DFT results

1. PdNiGe₂ in P2₁/m, -3.6% uniaxial strain along [001]: HSE06 volume 14 Å³ per atom
2. Sr₅Pt₄ in C2/m: MACE-MPA-0 (machine-learned potential) volume 30 Å³ per atom
3. ordered Al₀.₅Ga₀.₅N in P3m1: r2SCAN calculated band gap 3.2 eV
4. Ca3SiO5 in I4/mcm: PBEsol elastic constant C33 193.2 GPa, elastic constant C44 77.35 GPa, Poisson's ratio (Hill average) 0.245, longitudinal speed of sound in a polycrystal 7.365 km/s, transverse speed of sound in a polycrystal 4.280 km/s, elastic Debye temperature 616.0 K
5. CaWSe₄ in I4₁/a: PET-MAD-S 1.6 (machine-learned potential) bulk modulus 38 GPa
6. ScIr₂Ga₄ in R3̄m: MACE-MPA-0 (machine-learned potential) formation energy -0.6 eV per atom
7. MnTe in P42/mnm, on the lattice of ZnTe: HSE06 largest spin moment on one atom 4.480 μB [expt.: unstrained MnTe (NiAs type, P63/mmc): ordered moment = 5 μB (for Mn)]
8. MnNbS₄ in P2/m: rev-vdW-DF2 volume 18 Å³ per atom